DFT results

According to TASK, MgLi2SnTe4 (I-4, #82) has a computed smallest direct gap of 2.324 eV.

At the DFT (PBEsol) level, MoZn3 (Pmm2, #25) (lattice fixed to that of MoPd3) shows a computed band gap of 0.00 eV.

At the LDA (VWN) level, V5Cr (Cmmm, #65) shows a density of states within about 0.4 eV of the Fermi level of 1.422 states/eV per atom.

At the RS-DDH level, barium bismuthate (R3, #146) shows a computed smallest direct gap of 3.524 eV.

According to DFT (PBEsol), VAl2F4 (I4/mmm, #139) (lattice fixed to that of VTl2F4) has a net magnetic moment of 0.30 μB per atom.

At the HSE06 hybrid DFT level, MgHgZn2Te4 (P-4m2, #115) (lattice fixed to that of CdHgZn2Te4) shows a computed band gap of 1.55 eV.

At the r2SCAN+D3(BJ) level, Rb2Ag2SeTe (P-6m2, #187) (lattice fixed to that of K2Ag2SeTe) shows a computed band gap of 0.45 eV.

According to r2SCAN meta-GGA, ordered HgSe0.75Te0.25 (Pmm2, #25) has a formation energy of -0.23 eV per atom.

At the DFT (PBEsol) level, Au2Ni4In2BC (I4/mmm, #139) shows a computed band gap of 0.00 eV.

According to r2SCAN+SOC, Ir6Cd3Al2Ga (Cmmm, #65) has a volume of 15.0 Å³ per atom.

According to HSE06 hybrid DFT, Ti6InSn (P-6m2) has a volume of 17.7 Å³ per atom.

At the DFT (PBEsol) level, In2CCl2 (P-3m1, #164) shows an elastic constant C33 of 4.74 GPa, an elastic constant C44 of 0.80 GPa and a Poisson's ratio (Hill average) of 0.247.

At the MGGAC level, GeAs2 (Pa-3) shows a density of states within about 0.4 eV of the Fermi level of 0.265 states/eV per atom.

According to DFT (PBEsol), MgScPtZn (F-43m, #216) has a lowest optical phonon at the zone centre (negative if imaginary) of 90.64 cm⁻¹, an electron-phonon coupling constant λ of 0.418 and an electrons' mean free path at 300 K of 6.404 nm.

According to HISS, Ti2Ni (I4/mmm, #139) (biaxial ε∥ = -1.2%, (001) plane) has a lowest optical phonon at the zone centre (negative if imaginary) of 171.3 cm⁻¹.

At the MACE-MPA-0 (machine-learned potential) level, Sc3CoAl3Si2 (P-62m, #189) shows a bulk modulus of 111 GPa.

At the r2SCAN meta-GGA level, LaAgCdSb2 (P3m1, #156) (shear strain of +1.5% between the [11-20] and [1-100] directions) shows a lowest optical phonon at the zone centre (negative if imaginary) of 42.31 cm⁻¹.

At the r2SCAN meta-GGA level, HfTi2O6 (C2, #5) shows a static dielectric constant of 37.9.

At the HSE06 hybrid DFT level, Zr2GaN (R-3m) shows a bulk modulus of 153 GPa.

At the r2SCAN meta-GGA level, Ta2RuNi (P4/mmm) shows a volume of 14.9 Å³ per atom.

At the HSE06 hybrid DFT level, Rb2MoCl4Br2 (I4/mmm) shows a lowest optical phonon at the zone centre (negative if imaginary) of -26.59 cm⁻¹.

At the r2SCAN+D3(BJ)-ATM level, KRhS2 (P-3m1, #164) shows a static dielectric constant of 10.4.

At the HSE12s level, TaVGa (Imma) shows a computed band gap of 0.00 eV.

According to r2SCAN0, MgCd3HgTe5 (R3m, #160) has a computed smallest direct gap of 1.938 eV.

According to r2SCAN0, GaRhF6 (R-3) (on the lattice of InRhF6) has a computed band gap of 4.99 eV.

At the r2SCAN meta-GGA level, SrAcGaO4 (I4mm, #107) shows a computed band gap of 3.93 eV.

According to DFT (PBEsol), CsTlBr2 (R-3m, #166) has a volume of 40.5 Å³ per atom.

According to DFT (PBEsol), KNaAg2C4N4 (P2/m) has a density of 2.626 g/cm³, a mean distance to the nearest neighbour of 1.552 Å, a lattice constant a of 6.825 Å, a lattice constant b of 3.865 Å, a lattice constant c of 9.378 Å and a β of the conventional cell of 102.5 °.

At the HSE06 hybrid DFT level, HfZr4Au (P4/mmm, #123) (remark: without LO-TO splitting) shows a highest zone-center phonon frequency of 194 cm⁻¹.

At the r2SCAN+rVV10 level, SnGeSeTe (P2_1/m, #11) (uniaxial ε_[010] = +2%, ε⊥ = 0) shows a mean distance to the nearest neighbour of 2.699 Å, a shortest distance from Te to its first shell of neighbours of 2.782 Å and a longest distance from Te to its first shell of neighbours of 2.934 Å.

At the HSE06 hybrid DFT level, RbKO2 (C2/c) (+1.5% uniaxial strain along [001]) shows a lowest optical phonon at the zone centre (negative if imaginary) of 62.52 cm⁻¹.

At the OFR2 level, CaInLaGa (F-43m) shows a volume of 26.9 Å³ per atom.